Simulation summary

Within PBEsol+DMFT, FePd4Pt4 [C2/m] is found to have a maximum long-time d-shell magnetic moment in the paramagnetic phase of 2.928 μB and a maximum equal-time d-shell moment of 3.058 μB.